{"formula": "FeZn2Al3Ga3", "sg": "P-62m", "xc": "PET-OMat-S (machine-learned potential)", "remark": "doubtful: the cell and its end members may not have kept one structure", "energy relative to the composition-weighted average of FeZn2Al6 and FeZn2Ga6 in their P-62m forms [meV atom⁻¹]": -7.932}